Q: What does PET-MAD-S 1.6+D3(BJ) (machine-learned potential) give for rhombohedral AuBa2P (space group R-3m, #166)?
A: The formation energy is -1.04 eV per atom.

Q: What does vdW-DF2 give for Cs2AuI (space group R-3m)?
A: The volume is 56.6 Å³ per atom.

Q: What does GGA-PBEsol give for tetragonal La2Mg2Pd (space group I4/mmm, #139)?
A: The formation energy is -0.31 eV per atom.

Task: estimate the GGA-PBEsol result for cubic Na3Sb (space group Fm-3m, #225) ((001) in-plane biaxial strain of +2.25%, no out-of-plane cell relaxation).
Answer: energy relative to the unstrained cell 3.622 meV/atom and mean in-plane stress, positive in tension 0.955 GPa